reaction in which H₂O₂ keeps its own O–O bond while splitting the Ti–O bond of Ti(OH)₃–OSi(OH)₃ (a cluster model of titanium silicate) in water, 1 M etchant, 3 extra explicit solvent waters, competing path to the lowest found, bond from metal to incoming group forms first by ωB97M-V/C-PCM//B3LYP-D4 (remark: this method missed its lab check; the metal has fewer neighbors than in many solids, so may react far more easily than its film; the metal may hold too few waters; ωB97M-V's barriers on metals are below measured ones; forms with a further bridge, which can be much lower, were left out) → activation free energy at 25 °C (largest rise from the reactants or any earlier minimum) 60.3 kJ mol⁻¹
zircon-type ZrSiO₄, (Hᵢ–Hᵢ) defect complex, lowest-energy structure taken separately for each charge by r2SCAN meta-GGA (remark: the pair may not be bound; not checked against measurements) → relaxation volume in charge state -2 with the Fermi level at the valence band maximum 6.8 Å³, relaxation volume (charge state -2, electron reservoir at the CBM) -2.1 Å³, rate of change of the formation energy with equibiaxial tensile strain in (001), charge -2, Fermi level at the top of the valence band -88 meV/%, rate of change of the formation energy with uniaxial-stress tensile strain along [100], q = -2, Fermi energy at the valence band edge, lowest value over orientations -71 meV/%, formation energy change per unit tensile strain under [100] uniaxial stress, highest value over orientations, q = -2, E_F at the valence band maximum -14 meV/%
aluminum nitride, N_Al defect, charge -2, spin 1, about Cs symmetry, nucleus: Al with 4 N at 1.86 to 1.93 Å, 2.41 Å from the atom with the most spin, mean of 2 alike by DD-PBE0 on HSE06 geometries (remark: the isotropic part lacks core polarization) → isotropic ²⁷Al HFCC 25.6 MHz, axial part b of the aluminum-27 hyperfine interaction (A∥ = A_iso + 2b) 2.27 MHz
amorphous InGaZnO4 (cooled at 270 K/ps), In atom (with a share of the trapped electrons; neighbours O at 2.05, 2.12, 2.17 and 2.18 Å; nearest metal In at 3.05 Å; 4.28 Å from the defect) at interstitial H (charge -1; as a hydroxyl; nearest metals Zn at 2.3 Å, In at 2.5 Å, In at 2.6 Å, In at 2.7 Å and In at 2.9 Å) by r2SCAN meta-GGA (remark: a learned potential made the glass; metals trap two of the electrons, and in HSE06 such forms are almost never as stable as charge +1) → number of s electrons gained within the atom's sphere on introducing the defect 0.06
BN in F-43m, Co on B's site, in its lowest form at each charge by DD-r2SCAN (remark: the spin is unsure; not checked against measurements) → (0/-1) CTL above the VBM 2.36 eV, pressure coefficient of ε(0/-1) − E_V 9 meV/GPa, pressure coefficient of the depth of the (0/-1) charge transition level below the conduction band edge -5 meV/GPa
Si₃N₄ glass, one He atom, lowest-energy site in one cell, centered 2.45 Å from the nearest atom of the pristine glass, shortest contact He–N 2.49 Å by rev-vdW-DF2 on r2SCAN+rVV10 geometries (remark: not checked against measurements; a learned potential made the glass) → E_sol (vs. free gas, < 0 if bound) 0.22 eV
NaTl-type LiZn, geometry optimized at the r²SCAN level by r2SCAN + Boltzmann transport with a constant mean free path (remark: this method missed its lab check) → ordinary low-field Hall coefficient R_H at 295 K (negative for electrons) 0.508 ×10⁻¹⁰ m³/C
amorphous indium-zinc oxide (1:1 In:Zn), O atom (bonded to 4 Zn; 3.01 Å from the defect) at an O vacancy holding one H (charge +1; as H on metal; the missing O was bonded to 1 In and 3 Zn; nearest metals Zn at 1.7 Å, In at 2.2 Å, Zn at 2.4 Å, Zn at 2.5 Å and In at 3.3 Å) by LAK on r2SCAN geometries (remark: such values missed their lab check; a learned potential made the glass) → ¹⁷O quadrupolar coupling constant C_Q 2.63 MHz
a single Ru adatom on two layers of pseudomorphic Au on Ru(0001) by DFT (PBEsol) (remark: not checked against measurements; the adatom is metastable, as it's lower once it enters or rearranges the surface; the added element's arrangement is assumed) → E_a for hopping along the fast-diffusion direction 0.300 eV
Mg-doped wurtzite ZnO with Mg on 33.3% of cation sites, (0001)-oriented film at +1% biaxial strain, single Zn₃₂Mg₁₆O₄₈ special quasirandom structure by r2SCAN meta-GGA (remark: not checked against measurements) → k_t² 15.7 %
gas-phase reaction MoH2Cp2 + Si(NH2)4 → MoH(NH2)Cp2 + SiH(NH2)3, second reactant: a molecular model of an amino group; surface modeled: silicon nitride by r2SCAN-D4//ωB97X-D3(BJ) (remark: not checked against measurements) → 298 K activation enthalpy for the singlet channel measured from the separated-reactant asymptote 206.9 kJ mol⁻¹
bare Mo(110), surface Mo atom (bonded to 10 Mo, and to Al of the adsorbate; 0.1 Å below the adsorbate-free surface's top heavy atom; one of 2 alike) beside reacted AlMe2(OiPr) (split into C4H10AlO (on Mo) and CH3 (on Mo)), coverage 0.89 per nm² by r2SCAN on r2SCAN+rVV10 geometries (remark: other products may be lower) → initial-state Bader charge of Mo (no core hole) -0.41 e, Bader charge on Mo in the core-hole state, including the charge of the hole -0.87 e, range of initial-state Mo 3d5/2 core-level shifts among like atoms (max − min) 0.32 eV